{"formula": "an O vacancy near the interface of orthorhombic Hf0.5Zr0.5O2(100) on amorphous Al2O3", "case": "0.1 Å into the orthorhombic Hf0.5Zr0.5O2 from interface 2, total charge +1, reaction: H in the O vacancy → the vacancy + H on a nearby anion", "xc": "HISS", "remark": "one path at one site in one model; the reactants have a lower arrangement; the products have a lower arrangement; not checked against measurements", "reaction energy (negative = exothermic) [eV]": 2.63}
{"formula": "O vacancy near the SiO2/Si0.75Ge0.25(001) interface, Si0.75Ge0.25 coherently strained to Si", "case": "5.7 Å into the amorphous SiO2 from interface 1, total charge 0, reaction: Si-Si + HCl → Si-Cl + H-Si", "xc": "r2SCAN+rVV10", "remark": "one path at one site in one model; an end point may not be fully relaxed; may include a change elsewhere in the stack; the reactants have a lower arrangement; not checked against measurements", "reaction energy (negative = exothermic) [eV]": -1.31}
{"formula": "Si dangling bond back-bonded to two Si and one O near the Al2O3/Si(001) interface", "case": "0.6 Å into the Si from interface 2, the lower (001) face of Si against Al2O3, total charge 0, reaction: Si• + HF → Si-F + H", "xc": "r2SCAN+rVV10", "remark": "one path at one site in one model; the released atom ends up bonded, not free; an end point may not be fully relaxed; the path dips below its start; not checked against measurements", "reaction energy (negative = exothermic) [eV]": -0.77}
{"formula": "dangling bond of Si3≡Si• type near the Si(001)/HfSiO4 interface", "case": "0.6 Å into the Si from interface 1, the upper (001) face of Si against HfSiO4, total charge 0, reaction: Si• + H2S → Si-SH + H", "xc": "r2SCAN+rVV10", "remark": "one path at one site in one model; the released atom ends up bonded, not free; an end point may not be fully relaxed; the path dips below its start; not checked against measurements", "reaction energy (negative = exothermic) [eV]": 0.20}